First-principles data

When a Sc–Si defect pair (Sc_Hf–Si_Hf) in monoclinic HfO2 (space group P2_1/c, monoclinic) (q = -2, point group C1) is calculated with r2SCAN, the average distance between the defect Si atom and 3 neighboring O atoms is 1.669 angstrom and the total spin magnetic moment is 1 μB.